{"compound": "diamond cubic Si", "space_group": "Fd-3m", "system": "In on Si's site next to interstitial Co, charge 0, spin 1, about C3v symmetry, nucleus: Si with 4 Si at 2.33 to 2.39 Å and 1 Co at 2.46 Å, 2.46 Å from the atom with the most spin, mean of 3 alike", "method": "HSE06", "remark": "the isotropic part lacks core polarization", "isotropic HFCC of ²⁹Si [MHz]": -6.24, "b(²⁹Si) (A∥ = a + 2b) [MHz]": 0.68}
{"compound": "4H-silicon carbide", "system": "complex of antisite C on the Si sublattice and substitutional Mg on the Si site (C_Si–Mg_Si), most stable geometry for each charge state", "method": "HSE06", "remark": "not checked against measurements", "trace of the relaxation volume tensor for q = -2, E_F at the VBM [Å^3]": -2.1, "relaxation volume for q = -2, E_F at the CBM [Å^3]": -2.8, "slope of defect formation energy vs. (001) biaxial tensile strain, charge state -2, Fermi level at VBM [meV/%]": 91, "rate of change of the formation energy with uniaxial-stress tensile strain along [100], q = -2, Fermi energy at the valence band edge, lowest value over orientations [meV/%]": 9, "strain coefficient of the formation energy (tension positive) for uniaxial loading along [100] with free lateral relaxation, most positive over orientations, charge -2, Fermi level at E_V [meV/%]": 54}